- Y₃InSe₆ (#36): r²SCAN with spin–orbit coupling Eg (r2SCAN+SOC) 1.82 eV
- Cs₂AgZn₂F₇ (#139): r²SCAN with spin–orbit coupling Eg (r2SCAN+SOC) 3.40 eV
- C14H12N2O (P-1): r²SCAN with spin–orbit coupling Eg (r2SCAN+SOC) 2.75 eV
- double perovskite Ba₂ZnMoO₆: r²SCAN with spin–orbit coupling Eg (r2SCAN+SOC) 2.56 eV
- C11H8N2 (P-1): r²SCAN with spin–orbit coupling Eg (r2SCAN+SOC) 2.54 eV
- KYI4 (C2/m): r²SCAN with spin–orbit coupling Eg (r2SCAN+SOC) 2.30 eV
- LaRhS₃ (#62): r²SCAN with spin–orbit coupling Eg (r2SCAN+SOC) 0.86 eV
- C₂₂H₁₅Cl₂O₆P (#1): r²SCAN with spin–orbit coupling Eg (r2SCAN+SOC) 3.74 eV
- Sr₂TeI₂ (#164): r²SCAN with spin–orbit coupling Eg (r2SCAN+SOC) 2.85 eV
- TlCd₂F₅ (#63): r²SCAN with spin–orbit coupling Eg (r2SCAN+SOC) 3.46 eV
- RbK₃S₂ (#115): r²SCAN with spin–orbit coupling Eg (r2SCAN+SOC) 2.60 eV
- Cs₂KAs (#194): r²SCAN with spin–orbit coupling Eg (r2SCAN+SOC) 0.44 eV
- CaSiCl (R-3m): r²SCAN with spin–orbit coupling Eg (r2SCAN+SOC) 0.17 eV
- Cs₃Tl₂Cl₉ (#167): r²SCAN with spin–orbit coupling Eg (r2SCAN+SOC) 2.60 eV
- CsHgIrF₆ (#149): r²SCAN with spin–orbit coupling Eg (r2SCAN+SOC) 0.76 eV
- BaIn₂P₂ (#14): r²SCAN with spin–orbit coupling Eg (r2SCAN+SOC) 1.46 eV